Simulation summary

At the r2SCAN meta-GGA level, one additional N atom incorporated in an amorphous W₄N matrix (one cell, lowest-energy site, 5 × W at 2.03, 2.04, 2.05, 2.05, 2.16 Å) (remark: a learned potential made the glass) shows a N vibrational frequency (frozen host, lowest of three modes) of 507 cm-1, an intermediate of the three vibrational eigenfrequencies of the N atom in a static host of 580 cm-1 and a N vib. freq. (highest of 3, fixed host) of 700 cm-1.